DFT results

orthorhombic HfTa5W6 (space group Immm, #71), (001) surface, 6.8 Å slab by GAM (remark: doubtful: it includes the strain energy of another functional's geometry) → surface energy 3.61 J/m²
orthorhombic La2Au (space group Pnma, #62), (001) surface, 18.8 Å slab by r²SCAN → mean distance to the nearest neighbour 3.026 Å, distance between the film's outermost nuclei 17.37 Å, shortest distance between two atoms 2.963 Å